Compound	Space group	System	Functional	Calculated photon energy of the first bright exciton (counted from G0W0's gap) [eV]
K<sub>2</sub>Ge<sub>3</sub>O<sub>7</sub>	P-42<sub>1</sub>m	gap: G0W0	the Bethe-Salpeter equation (on r2SCAN's bands, from G0W0's gap)	5.03
Sn<sub>4</sub>O<sub>9</sub>P<sub>2</sub>	I-4	gap: G0W0	the Bethe-Salpeter equation (on r2SCAN's bands, from G0W0's gap)	3.82
Be<sub>2</sub>LiCsCl<sub>6</sub>	P1	gap: G0W0	the Bethe-Salpeter equation (on r2SCAN's bands, from G0W0's gap)	8.58
M-yttrium niobate	-	gap: G0W0	the Bethe-Salpeter equation (on r2SCAN's bands, from G0W0's gap)	5.23
Li<sub>2</sub>GeSiO<sub>5</sub>	P1	gap: G0W0	the Bethe-Salpeter equation (on r2SCAN's bands, from G0W0's gap)	6.06
cubic barium titanate	Pm-3m	gap: G0W0	the Bethe-Salpeter equation (on r2SCAN's bands, from G0W0's gap)	3.30
rubidium perchlorate (RbClO<sub>4</sub>)	F-43m	gap: G0W0	the Bethe-Salpeter equation (on r2SCAN's bands, from G0W0's gap)	8.17
farringtonite (magnesium phosphate)	-	gap: G0W0	the Bethe-Salpeter equation (on r2SCAN's bands, from G0W0's gap)	8.38
TaRbB<sub>6</sub>O<sub>12</sub>	R-3c	gap: G0W0	the Bethe-Salpeter equation (on r2SCAN's bands, from G0W0's gap)	5.86
Li<sub>3</sub>PO<sub>2</sub>S<sub>2</sub>	Pca2<sub>1</sub>	gap: G0W0	the Bethe-Salpeter equation (on r2SCAN's bands, from G0W0's gap)	5.22
Mg<sub>2</sub>GeS<sub>2</sub>Cl<sub>2</sub>	P2<sub>1</sub>/m	gap: G0W0	the Bethe-Salpeter equation (on r2SCAN's bands, from G0W0's gap)	2.51
BeP<sub>2</sub>O<sub>4</sub>F<sub>4</sub>	C2	gap: G0W0	the Bethe-Salpeter equation (on r2SCAN's bands, from G0W0's gap)	8.96
Na<sub>3</sub>PO<sub>3</sub>S	R3c	gap: G0W0	the Bethe-Salpeter equation (on r2SCAN's bands, from G0W0's gap)	6.53
K<sub>2</sub>GeSi<sub>3</sub>O<sub>9</sub>	P6<sub>3</sub>/m	gap: G0W0	the Bethe-Salpeter equation (on r2SCAN's bands, from G0W0's gap)	7.53
K3V5O14	P31m	gap: G0W0	the Bethe-Salpeter equation (on r2SCAN's bands, from G0W0's gap)	2.88
NbCsO<sub>2</sub>F<sub>2</sub>	P4/mmm	gap: G0W0	the Bethe-Salpeter equation (on r2SCAN's bands, from G0W0's gap)	3.49
Si<sub>4</sub>B<sub>2</sub>As<sub>4</sub>O<sub>17</sub>	Cm	gap: G0W0	the Bethe-Salpeter equation (on r2SCAN's bands, from G0W0's gap)	5.32
calcium metaniobate (CaNb<sub>2</sub>O<sub>6</sub>)	Pbcn	gap: G0W0	the Bethe-Salpeter equation (on r2SCAN's bands, from G0W0's gap)	4.89
β-lithium orthotantalate	-	-	the Bethe-Salpeter equation (on r2SCAN's bands, from G0W0's gap)	5.94
hexagonal lithium peroxide	-	gap: G0W0	the Bethe-Salpeter equation (on r2SCAN's bands, from G0W0's gap)	4.05
LiCaH3	Pm-3m	gap: G0W0	the Bethe-Salpeter equation (on r2SCAN's bands, from G0W0's gap)	4.71
WCdSr<sub>2</sub>O<sub>6</sub>	P2<sub>1</sub>/c	gap: G0W0	the Bethe-Salpeter equation (on r2SCAN's bands, from G0W0's gap)	4.46
α-LiGaO2	R-3m	-	the Bethe-Salpeter equation (on r2SCAN's bands, from G0W0's gap)	6.73
AlKAs<sub>2</sub>O<sub>7</sub>	P-1	-	the Bethe-Salpeter equation (on r2SCAN's bands, from G0W0's gap)	6.22
S<sub>4</sub>O<sub>11</sub>	P1	gap: G0W0	the Bethe-Salpeter equation (on r2SCAN's bands, from G0W0's gap)	5.65
thorium dioxide (ThO<sub>2</sub>)	Fm-3m	-	the Bethe-Salpeter equation (on r2SCAN's bands, from G0W0's gap)	6.65
AlAsF<sub>6</sub>	R-3	gap: G0W0	the Bethe-Salpeter equation (on r2SCAN's bands, from G0W0's gap)	6.81
Rb<sub>2</sub>SBr<sub>6</sub>	Fm-3m	gap: G0W0	the Bethe-Salpeter equation (on r2SCAN's bands, from G0W0's gap)	2.41
RbH2PO3	P1	gap: G0W0	the Bethe-Salpeter equation (on r2SCAN's bands, from G0W0's gap)	7.36
SrSiHF<sub>7</sub>	P1	gap: G0W0	the Bethe-Salpeter equation (on r2SCAN's bands, from G0W0's gap)	11.02
Si(OH)F3	P-1	gap: G0W0	the Bethe-Salpeter equation (on r2SCAN's bands, from G0W0's gap)	10.97
sodium ditungstate (Na<sub>2</sub>W<sub>2</sub>O<sub>7</sub>)	Cmc2<sub>1</sub>	gap: G0W0	the Bethe-Salpeter equation (on r2SCAN's bands, from G0W0's gap)	4.04